First-principles data

According to PBEsol, the band of the bend of OH bonded to two Hf (the higher in wavenumber of 2 such; 2 modes per cell) at the reacting site before the step O-H* + WF6 → O-WF5* + HF on hydroxylated monoclinic HfO2(-111), with 2.3 terminal OH and 2.3 bridging OH per nm² (1.3 nm² cell) (remark: not checked against measurements) has an infrared intensity (per cell, field normal to the surface) of 0.7 km/mol.
At the PBEsol level, the band of the antisymmetric deformation of CH3 bonded to Si (2 modes per cell) at the reacting site after the step SiH3CH3(g) → SiH2CH3* + H* (at neighbouring atoms of two dimers in one row (bare Ge and bare Ge)) on clean Si(001)-2×1 (2.4 nm² cell) (remark: not checked against measurements; the product may have lower forms; rough, from few k-points) shows an infrared intensity (per cell, summed over both in-plane directions) of 25 km/mol.
At the rev-vdW-DF2 level, the band of the rock of CH3 bonded to N (the 3rd highest in wavenumber of 3 such; 6 modes per cell) at the reacting site after the step O-H* + Hf(NMe2)4 → O-Hf(NMe2)3* + HNMe2 on Ge(100)-2×1 saturated with one OH and one H per dimer (OH groups aligned on one side of the row) (simulation cell of 1.3 nm²) (remark: not checked against measurements; the product may have lower forms) shows an infrared intensity (per cell, field normal to the surface) of 11 km/mol.
At the PBEsol level, the band of the bend of OH bonded to Si (mixed with the Si-O stretch of OH bonded to Si; motion of the slab's own bonds; the 4th highest in wavenumber of 4 such; one mode per cell) at the reacting site before the step O-H* + SiMe3(NMe2) → O-SiMe2(NMe2)* + CH4 on amorphous SiO2 with 4.1 OH per nm² (1.5 nm² cell) (remark: not checked against measurements; one small patch, and a learned potential made the glass; less sure, as it couples to atoms that were held; rough, from few k-points) shows an infrared intensity (per cell, summed over both in-plane directions) of 360 km/mol.
According to PBEsol, the band of the symmetric N-H stretch of weakly hydrogen-bonded NH2 bonded to Al (6 modes per cell) at the reacting site before the step N-H* + HfCl4 → N-HfCl3* + HCl on (10-10) face of AlN whose topmost Al atoms each carry one NH2 and whose topmost N atoms each carry one H (simulation cell of 0.9 nm²) (remark: not checked against measurements) has an infrared intensity (per cell, field normal to the surface) of 0.9 km/mol.
According to PBEsol, the band of the Ge-H stretch of GeH bonded to Ge and two Si (mixed with the Ge-H stretch of GeH bonded to two Ge and Si; 2 modes per cell) on Si0.5Ge0.5(100), with OH on each dimer's Si and H on its Ge, on alternate sides of the row (simulation cell of 1.2 nm²) (remark: not checked against measurements; one random arrangement of the alloy; rough, from few k-points) has an infrared intensity (per cell, summed over both in-plane directions) of 72 km/mol.
At the rev-vdW-DF2 level, the band of the bend of NH bonded to two Si (one mode per cell) at the reacting site after the step N-H* + SiMe3Cl → N-SiMe3* + HCl on β-Si3N4(0001) with surface densities of 6.0 nm⁻² for NH2 and 6.0 nm⁻² for NH (simulation cell of 1.5 nm²) (remark: not checked against measurements; the product may have lower forms) shows an infrared intensity (per cell, field normal to the surface) of 58 km/mol.
According to r2SCAN+rVV10, the band of the scissor of NH2 bonded to Ga (the 3rd highest in wavenumber of 4 such; 2 modes per cell) on GaN(0001) slab with its topmost Ga atoms present as 75% Ga–NH2 and 25% Ga–NH3 (simulation cell of 1.0 nm²) (remark: not checked against measurements; the slab has an unscreened polarization field) has an infrared intensity (per cell, field normal to the surface) of 0.0 km/mol.
At the r2SCAN+rVV10 level, the band of the O-H stretch of weakly hydrogen-bonded OH bonded to two Al (mixed with the O-H stretch of OH bonded to two Al; one mode per cell) at the reacting site after the step O-H* + SiH2Cl2 → O-SiH2Cl* + HCl on OH-terminated α-Al2O3(0001) with 15.3 bridging OH nm⁻² (simulation cell of 1.4 nm²) (remark: not checked against measurements; the product may have lower forms) shows an infrared intensity (per cell, field normal to the surface) of 120 km/mol.
At the PBEsol level, the band of the in-plane vibration of H bonded to three Ru (the higher in wavenumber of 2 such; 6 modes per cell) on Ru(0001), with a full layer of H in fcc hollows (simulation cell of 1.0 nm²) (remark: not checked against measurements) shows an infrared intensity (per cell, field normal to the surface) of 0.0 km/mol.